Computed values

With rev-vdW-DF2, we obtain for InB₃N₂P₂ in No. 25 (+1.5% equibiaxial strain in (010)) a reflectance at 589 nm of 35.15 %, a refractive index at 589 nm of 3.057, an extinction coefficient at 589 nm of 1.548, a refractive index at 193 nm of 3.397 and an extinction coefficient at 193 nm of 1.325.

With SevenNet-l3i5 (machine-learned potential), we obtain for Ta4C5 in I4/m an elastic constant C44 of 129.9 GPa, a Poisson's ratio (Hill average) of 0.258, a longitudinal speed of sound in a polycrystal of 6.306 km/s, a transverse speed of sound in a polycrystal of 3.604 km/s and an elastic Debye temperature of 517.6 K.

With DFT-PBEsol, we obtain for NiFe₃ in No. 71 a volume of 11.1 Å³/atom.

Calculations on NiEr₂BaO₅ in No. 71 with PBEsol+SOC yield a net magnetic moment of 0.76 μB/atom.

Calculations on Fe₂BeSi in No. 123 with DFT-HSE06 (remark: doubtful: it relaxed to a cell whose proportions differ from the given one's by over 8%) yield a formation energy of 0.03 eV/atom.

With DFT-r2SCAN, we obtain for Hf₄CN₃ in No. 15 a shortest distance from N to its first shell of neighbours of 2.261 Å and a longest distance from N to its first shell of neighbours of 2.301 Å.

Calculations on CuRh₄Sr₂Sb₃ in No. 115 with SevenNet-l3i5 (machine-learned potential) yield a volume of 21.4 Å³/atom.

With OFR2, we obtain for GaPdRhNi in No. 216 a volume of 13.0 Å³/atom.